| Compound | Space group | Case | Method | Remark | Result |
|---|---|---|---|---|---|
| In at the fcc Cu Σ19(331)[1$\bar{1}$0] symmetric tilt grain boundary | - | substituting for Cu 0.9 Å from the boundary plane, one solute atom per 1.11 nm² | r2SCAN | this method missed its lab check | segregation energy from a substitutional site in bulk Cu (negative if bound) -0.14 eV |
| SiBrI* → SiI* + Br* on the Sc/Si-terminated ScSi(010) surface (lattice constants c < a < b) | - | - | harmonic transition-state theory on rev-vdW-DF2 | this method missed its lab check on barriers; no saddle was found on the path; further bonds break past the saddle | log10 of the forward rate constant in s⁻¹ (200 °C) 11.4; log10 of the forward rate constant in s⁻¹ (300 °C) 11.8; log10 of the forward rate constant in s⁻¹ (400 °C) 12.1; log10 of the backward rate constant in s⁻¹ (300 °C, per site at unit coverages) -2.9 |
| Mn ad-cluster of 6 atoms on Ir(111) | - | lowest form found, unreacted with the surface | RPBE | the same calculation in r2SCAN+rVV10 missed its lab check | binding energy per atom against isolated adatoms (positive if bound) 0.09 eV; energy to detach one atom as an isolated adatom 0.17 eV; binding energy per atom against free atoms (positive if bound) 3.37 eV; energy to split into adsorbed clusters of 4 and 2 atoms 0.36 eV; energy to split into adsorbed clusters of 3 and 3 atoms 0.21 eV |
| α-cristobalite SiO$_2$(101) with 4.9 Q3 silanols (single Si-OH) per nm² | - | reaction O-SiMe3* + AlCl3 → O-AlCl2* + SiMe3Cl (inhibitor's displacement; following O-H* + SiMe3(NMe2) → O-SiMe3* + HNMe2; the grafted Si is bonded to one O of the surface), 1.63 nm² cell | RPBE//r2SCAN+rVV10 | not checked against measurements; a higher saddle may lie on the way; other bonds change too | activation barrier (largest rise from a minimum to a saddle) 1.28 eV; reverse barrier (largest rise from a minimum to a saddle) 1.03 eV |
| β-phase Si$_3$N$_4$(0001) with surface group densities of 6.0 nm⁻² (NH$_2$) and 6.0 nm⁻² (NH) | - | reaction N-H* + Sb(NMe2)3 → N-Sb(NMe2)2* + HNMe2 (first ligand exchange), 1.50 nm² cell | ωB97M-V//r2SCAN+rVV10 with a CCSD(T) cluster correction | not checked against measurements | adsorption energy before reaction (negative if bound) -0.73 eV; reaction energy (from the separated reactants to the separated products) -0.63 eV; reaction energy (from the separated reactants to the adsorbed products, before desorption) -0.12 eV |
| V$_2$N | P$\bar{3}$1m | vacancy-mediated In diffusion, on V's site, paired with a vacancy of V | r2SCAN | - | Bader charge of In (in the lowest state) -0.24 e; magnetic moment of In (in the lowest state) 0 μB; relaxation volume (in the lowest state) 7.0 Å³; shortest In-V distance (in the lowest state) 2.56 Å; shortest In-N distance (in the lowest state) 2.73 Å |
| gas-phase dissociative electron attachment e⁻ + AsMe2(NHtBu) → AsMe2⁻ + NHtBu | - | - | CCSD(T)//ωB97X-D3(BJ) | not checked against measurements | thermochemical threshold energy at 0 K 2.07 eV |
| clean W(110) surface | - | C atom (bonded to 3 H and C; one of 3 alike) of intact adsorbed NEt3, coverage 0.88 per nm² | r2SCAN on r2SCAN+rVV10 geometries | - | Bader charge of C (ground state) -0.03 e; range of the initial-state C 1s shifts over the like atoms (highest less lowest) 0.11 eV |
| single Pt adatom on single-layer WS$_2$ with its in-plane lattice constant expanded by 3% in both directions | - | - | r2SCAN+rVV10 | this method missed its lab check on barriers | hopping diffusion barrier in the easiest direction 0.714 eV |
| fluorinated monoclinic HfO2(001), with 7.6 bridging F per nm² | - | C atom (bonded to 2 H, C and S) of intact adsorbed EtSH, coverage 0.95 per nm² | r2SCAN+rVV10 | one of several forms of this termination; the surface is metastable, as it has a lower form | bond length C-H 1.09 Å; bond length C-C 1.52 Å; bond length C-S 1.83 Å; height above the adsorbate-free surface's top heavy atom 2.1 Å |
| the reaction CCHCHC* → CHCHC* + C* on Pt(111) | - | - | harmonic transition-state theory on optB88-vdW//rev-vdW-DF2 | the same calculation in rev-vdW-DF2 missed its lab check on barriers | log10 of the forward rate constant in s⁻¹ (200 °C) -5.7; log10 of the forward rate constant in s⁻¹ (300 °C) -2.4; log10 of the forward rate constant in s⁻¹ (400 °C) 0.0; log10 of the backward rate constant in s⁻¹ (300 °C, per site at unit coverages) 1.5 |
| SiH$_2$OCH(CH$_3$)$_2$* dissociation to SiHOCH(CH$_3$)$_2$* and H* on C54-phase TiSi$_2$(131) with mixed Si/Ti termination (indexed with a < b < c) | - | - | rev-vdW-DF2 | not checked against measurements | reaction energy (each species adsorbed separately) 0.08 eV |
| amorphous In-Zn-O with In:Zn = 2:1 | - | O atom (bonded to 2 In and 1 Zn at 1.90 to 2.07 Å), defect-free, quenched sample 5 | r2SCAN with semicore states | such values missed their lab check; a learned potential made the glass | quadrupole coupling C_Q of ¹⁷O 5.67 MHz |
| reduced-density amorphous InGaZnO$_4$ (ρ = 4.75 g cm⁻³) | - | nearest metal to an H on metal at an O vacancy holding one H (charge -1; with two electrons trapped on metals) | LAK ΔSCF on r2SCAN geometries | not checked against measurements; a learned potential made the glass; most sites may ionize in a larger cell; some sites include a lasting rearrangement of the glass; most sites are probably less stable than at charge +1 | scatter (1σ) of the core-level Ga 2p binding-energy shift (over 17 sites where that is Ga) 0.27 eV |
| amorphous Ga-Zn oxide (Ga:Zn = 1:2) | - | Zn atom (with a share of the trapped electrons; neighbours O at 2.03 and 2.05 Å; nearest metal Zn at 2.64 Å; 2.63 Å from the defect) at interstitial H (charge -1; as a hydroxyl; nearest metals Zn at 2.4 Å, Zn at 2.6 Å, Zn at 2.6 Å, Zn at 2.6 Å and Zn at 2.7 Å) | HSE06 ΔSCF on r2SCAN geometries | not checked against measurements; a learned potential made the glass; metals trap two of the electrons, and in HSE06 such forms are almost never as stable as charge +1; includes a lasting rearrangement of the glass; without the cell's charged background, about 0.2 eV higher per unit of positive charge | core-level Zn 2p binding-energy shift (relative to its element's mean in the defect-free film) 0.30 eV |
| H-adsorbed monolayer MoS$_2$ at a coverage of 2.9 H nm⁻² | - | 1.40 nm² cell | rev-vdW-DF2//r2SCAN+rVV10 | a rebuilt layer, which a real surface needn't reach | shift of the vacuum level from the unmodified surface (against the potential deep in the slab) -0.41 eV |